Q: What does PBEsol give for Mn substituting for Ge in Hf2Ge [I4/mcm] (1 in 8)?
A: The substitution energy is 2.6 eV.

Q: What does vdW-DF-cx give for the (100) surface of Ru3CoAl4 [I4/mmm] (10.4 Å film) (remark: doubtful: it includes the strain energy of another functional's geometry)?
A: The surface energy γ is 2.8 J/m².